Computed values

When niobium-site iridium (Ir(Nb)) in trigonal lithium metaniobate is calculated with r²SCAN, the iridium Bader net charge at a total defect charge of -2 is 1.64 e.